gas-phase dissociative ionization e⁻ + Pd(allyl)(NH2) → Pd(NH2) + allyl⁺ + 2 e⁻ by B2GP-PLYP-D3(BJ)//ωB97X-D3(BJ) (remark: not checked against measurements) => thermochemical threshold energy at 0 K 11.06 eV
gas-phase dissociative ionization e⁻ + HfMeCl3 → HfCl3⁺ + CH3 + 2 e⁻ by B2GP-PLYP-D3(BJ)//ωB97X-D3(BJ) (remark: not checked against measurements) => thermochemical threshold energy at 0 K 11.11 eV